Calculated properties

r²SCAN+rVV10 predicts that C8H10K4O13 (#5) has a hole effective mass at 3 degrees from the direction perpendicular to the ab plane of 5.0 m0, a hole mass along the b-axis of 9.5 m0 and a m_h at 3° to [100] of 24 m0.

r²SCAN predicts that V2W5 (#12) has an elastic tensor component C46 of -0.8 GPa.

r²SCAN predicts that Ca2MgPd2 (#127) has a reflectivity at 450 nm of 48 %, a reflectivity at 550 nm of 63 %, a reflectivity at 633 nm of 67 % and a reflectivity at 650 nm of 68 %.

r²SCAN+rVV10 shifted to the HSE06 gap gives CeSe2Br2 (#12) a n (E ∥ b, λ = 589 nm) of 2.69, an index of refraction for 589 nm light polarized perpendicular to the bc-plane of 2.84 and a refractive index for 589 nm light polarised parallel to the c-axis of 2.84.

r²SCAN predicts that MgTiCo4 (#216) has a magnetization M of 0.87 μ_B/atom.

r²SCAN predicts that Ba6EuCl2F12 (#174) has a per-atom electron population of the occupied Ba(5p) states of 5.9, a mean energy of the filled barium 5p states measured from the valence band edge of -14.44 eV, a per-atom electron population of the occupied Eu(5d) states of 0.6, a mean energy of the filled europium 5d states measured from the valence band edge of -7.31 eV, a per-atom electron population of the occupied Eu(4f) states of 7.0 and a mean energy of the filled europium 4f states measured from the valence band edge of -0.05 eV.

r²SCAN+rVV10 predicts that UBr4Cl (#2) has a calculated minimum direct band gap of 1.34 eV and a calculated energy gap including spin-orbit interaction of 1.09 eV.

r²SCAN gives V4Rh5 (#139) a magnetization M of 0.00 μ_B/atom.

HSE06 gives CaMn4O8 (#166) a calculated band gap E_g of 0.83 eV.

r²SCAN predicts that Ti3CrAl2 (#65) has a Ti 3d partial density of states at the Fermi level per eV per Ti atom of 0.46, a Cr 3d partial density of states at the Fermi level per eV per Cr atom of 0.13 and an Al 3p partial density of states at the Fermi level per eV per Al atom of 0.042.

r²SCAN gives LiAg3Cl6 (#65) a Fermi-level density of states of 0.25 per eV per atom.

r²SCAN+U shifted to the HSE06 gap predicts that NdMn3V4O12 (#148) has an ordinary refractive index at 589 nm of 2.63 and a refractive index for 589 nm light polarised parallel to the c-axis of 3.58.